When PdGeS2Te (#12) is calculated with DFT (LDA), the reciprocal of the direction-averaged inverse hole effective mass is 0.710 m_e.
When a nanosheet of Cr2Ta2O11 (#166) (thickness of 2 layers) is calculated with rVV10 (remark: doubtful), the reciprocal of the direction-averaged inverse hole effective mass is 1.546 m_e.
We ran optPBE-vdW on a nanosheet of MgBrAt (#12) (thickness of 2 layers) (remark: doubtful) and found that its reciprocal of the direction-averaged inverse hole effective mass is 0.432 m_e.
We ran DFT (PBEsol) on B4P3As (#121) (remark: doubtful: it relaxed to a cell whose proportions differ from the given one's by over 8%) and found that its reciprocal of the direction-averaged inverse hole effective mass is 0.276 m_e.
When SnCd2GeP3As (#1) is calculated with DFT (PBEsol), the reciprocal of the direction-averaged inverse hole effective mass is 0.086 m_e, the polycrystalline shear modulus in the Voigt-Reuss-Hill approximation is 31.25 GPa, the E_VRH is 80.94 GPa, the maximum zone-centre phonon frequency ω_max of the modelled cell is 354.8 cm⁻¹, the excess enthalpy over a mechanical mixture of C2 Cd2Ge2P3As and C2 Cd2Sn2P3As is 3.263 meV per atom and the Poisson's ratio (Voigt–Reuss–Hill average) is 0.295.
We ran DFT (PBEsol) on Bi3Tl4Na4Cs4Sb (#160) (remark: doubtful: the gap is so narrow that the bands may be inverted) and found that its reciprocal of the direction-averaged inverse hole effective mass is 0.341 m_e.
When ScGaAl8N10 (Cm) is calculated with DFT (r2SCAN) (remark: doubtful), the reciprocal of the direction-averaged inverse hole effective mass is 2.791 m_e.
We ran hybrid DFT (HSE06) on PtKCsTe2 (#44) and found that its reciprocal of the direction-averaged inverse hole effective mass is 0.660 m_e, its polycrystalline shear modulus in the Voigt-Reuss-Hill approximation is 7.56 GPa, its E_VRH is 20.40 GPa, its Poisson's ratio (Voigt–Reuss–Hill average) is 0.349, its polycrystalline longitudinal sound velocity is 2.394 km/s and its transverse wave speed cT in a polycrystalline solid is 1.154 km/s.